r2SCAN run on CaZrPd2 (space group #123) finished: width of the photon-energy range with hyperbolic dispersion = 0.00 eV, mean imaginary part of the interband dielectric function from 800 to 2500 nm = 29
r2SCAN run on CaAuIn5 (space group P4/mmm) finished: Ca 3d PDOS at E_F (states/eV/Ca atom) = 0.32, Au 5d PDOS at E_F (states/eV/Au atom) = 0.11, In 5s PDOS at E_F (states/eV/In atom) = 0.11, In 5p PDOS at E_F (states/eV/In atom) = 0.34
r2SCAN run on Ni5B16 (space group #51) finished: theoretical energy band gap = 0.0 eV
r2SCAN+rVV10 run on C12H8Cl2N2Pb (space group C2/c) finished: zz component of the N electric-field-gradient tensor in its principal axis system = -6.90 ×10²¹ V/m², quadrupole asymmetry parameter for nitrogen = 0.09, magnitude of the N quadrupole coupling constant = 3.41 MHz, highest-frequency N NQR line = 2.63 MHz, zz component of the Pb electric-field-gradient tensor in its principal axis system = -13.8 ×10²¹ V/m², quadrupole asymmetry parameter for lead = 0.31
r2SCAN run on CaGdNi2P2 (space group #194) finished: zz component of the P electric-field-gradient tensor in its principal axis system = -0.50 ×10²¹ V/m², quadrupole asymmetry parameter for phosphorus = 0.00
HSE06 run on Ba2ScCl7 (space group #14) finished: theoretical E_g^dir = 5.13 eV, theoretical energy gap including spin-orbit interaction = 5.12 eV
r2SCAN+rVV10 run on Cs4Hf3Se14 (space group #15) finished: Cs 5p orbital occupancy per atom = 6.0, occupied Cs 5p band centre relative to the VBM = -7.95 eV, Hf 5d orbital occupancy per atom = 2.8, Se 4p orbital occupancy per atom = 4.5, occupied Se 4p band centre relative to the VBM = -2.26 eV
r2SCAN run on BaSr5Ga4 (space group C2/m) finished: density of states at the Fermi level = 0.70 per eV per atom
r2SCAN+U run on SrVF5 (space group #14) finished: electron DOS effective mass = 28 mₑ, effective density of states in the conduction band at room temperature = 3.7e+21 per cm³, energy of the next same-spin conduction band above the lowest conduction band = 0.00 eV, valence-band density-of-states effective mass = 22 mₑ, valence band effective density of states N_v at room temperature = 2.6e+21 per cm³, spacing between the uppermost valence band and the next one of like spin = 0.00 eV
r2SCAN run on YTiNbO6 (space group #163) finished: theoretical energy band gap = 3.8 eV
r2SCAN run on HoMn2Ge2 (space group #139) finished: maximum atomic-sphere spin moment excluding 4f moments = 3.49 μ_B
r2SCAN run on CaAl (space group Cmcm) finished: R at λ = 450 nm = 54 %, R at λ = 550 nm = 57 %, R at λ = 633 nm = 60 %, R at λ = 650 nm = 61 %
r2SCAN run on SrRhIrGa2 (space group P4/nmm) finished: G-modulus = 38.0 GPa, Young's modulus (Y) = 103 GPa, Poisson's ratio ν = 0.35, calculated density = 9.13 g/cm³, bulk modulus −V(∂P/∂V) = 116 GPa, universal anisotropy index A^U = 0.12
r2SCAN+rVV10 shifted to the HSE06 gap run on Bi3InS6 (space group #160) finished: RI (long-wavelength limit) = 3.34, ε_inf = 11.2, refractive index n (λ = 589 nm) = 4.07, long-wavelength Δn = 0.141, optical anisotropy Δn (589 nm) = 0.220, photon energy at which the direct absorption coefficient reaches 1 μm⁻¹ = 1.93 eV
r2SCAN run on Y3ThP4 (space group Cmmm) finished: ratio of absorption cross-section to particle volume for a small sphere suspended in water at wavelengths of 400 to 700 nm = 9.6 μm²/μm³, ratio of absorption cross-section to particle volume for a small sphere suspended in water at wavelengths of 700 to 1350 nm = 11 μm²/μm³
r2SCAN run on RbNaInF5 (space group #15) finished: energy above the ground-state hull = 43 meV/atom, E_coh per atom = 4.01 eV atom⁻¹, calculated density = 3.70 g/cm³